Calculated properties

compound  symmetry  case  theory  remark  result
MnFeNi<sub>5</sub>Ga intermetallic  Amm2  -  rev-vdW-DF2  doubtful: it includes the strain energy of another functional's geometry  excess enthalpy over a mechanical mixture of P-6m2 MnFe<sub>6</sub>Ga and P-6m2 MnNi<sub>6</sub>Ga 29.05 meV per atom
ZrMo3S8  P-6m2  Bi substituting for Mo (site 2 of 2), 1 in 9  HISS  -  density of electronic states g(E) within roughly 0.4 eV on either side of the Fermi level 0.143 states/eV per atom
ordered In<sub>0.75</sub>Al<sub>0.125</sub>Ga<sub>0.125</sub>As<sub>0.75</sub>P<sub>0.25</sub>  I4/mmm  -  HSE06  -  computed E<sub>gap</sub> 0.00 eV
MoPd6Zn  P4/mmm  neutral B interstitial, 32-atom cell, from the pure elements  PBEsol  -  defect formation enthalpy ΔH<sub>f</sub> 0.34 eV
copper aluminum selenide (CuAl<sub>2</sub>Se<sub>4</sub>)  P-42m  -  r2SCAN  -  lattice parameter a 5.296 Å; unit-cell edge length c 5.835 Å
In<sub>3</sub>Ga<sub>3</sub>As<sub>4</sub>Sb<sub>2</sub>  Pmm2  Si<sub>Sb</sub> (next to 4 In), site fraction 1/4  r2SCAN  -  lattice parameter a 4.199 Å; unit cell dimension b 4.202 Å; unit-cell edge length c 18.33 Å; average distance from the dopant site to its 4 nearest neighbors 2.593 Å; relative change in volume per atom -2.398 %
pyrite-type GeN2  Pa-3  Cl substituting for N, 12.5% Cl  HSE06  -  computed largest energy gap near the Fermi level 2.360 eV; computed electronic gap between occupied and empty levels 2.360 eV
strontium lanthanum rhodium antimonide (Sr<sub>2</sub>LaRh<sub>4</sub>Sb<sub>3</sub>)  C222  Co<sub>Rh</sub> (site 1 of 3), site fraction 1/12  PBEsol  -  density of electronic states g(E) within roughly 0.4 eV on either side of the Fermi level 0.646 states/eV per atom; spin polarization P close to the Fermi level -2.89 %; total spin moment m<sub>s</sub> of the cell 1.476 Bohr magnetons; largest local magnetic moment (spin contribution) 1.058 Bohr magnetons
ScZrSi  P4/nmm  (100) surface, 8.0 Å film  WC  doubtful: it includes the strain energy of another functional's geometry  surface energy per unit area 1.73 J m-2
PtPd2Ag3  P-3m1  neutral Pt-on-Ag antisite, 36-atom cell, from the pure elements  PET-OMat-S (machine-learned potential)  -  defect formation enthalpy ΔH<sub>f</sub> 0.17 eV
PdAuAgIn intermetallic  I-4m2  (100) face, thickness t = 10.4 Å  HSE06  -  vacuum work function 4.32 eV
copper oxide (Cu<sub>3</sub>O)  P-31m  -  r2SCAN  -  density of electronic states g(E) within roughly 0.4 eV on either side of the Fermi level 0.240 states/eV per atom
double perovskite MgLa<sub>2</sub>GeO<sub>6</sub>  -  As<sub>O</sub>, site fraction 1/18  PBEsol  -  substitutional energy 7.51 eV
hafnium molybdenum silicide (Hf<sub>2</sub>Mo<sub>3</sub>Si<sub>4</sub>)  P2<sub>1</sub>/c  (010) face, thickness t = 6.7 Å  rev-vdW-DF2  -  vacuum work function 4.12 eV
CrN  I4/mmm  V substituting for Cr, 1 in 16  r2SCAN  -  density of electronic states g(E) within roughly 0.4 eV on either side of the Fermi level 0.157 states/eV per atom; spin polarization P close to the Fermi level -36.66 %; total spin moment m<sub>s</sub> of the cell 1.324 Bohr magnetons; largest local magnetic moment (spin contribution) 2.433 Bohr magnetons
ScZrRuCo intermetallic  F-43m  Pd<sub>Co</sub>, site fraction 1/8  PBEsol  doubtful: the cells may be in different spin or electronic states, so their differences needn't come from the stated change  substitutional energy -0.74 eV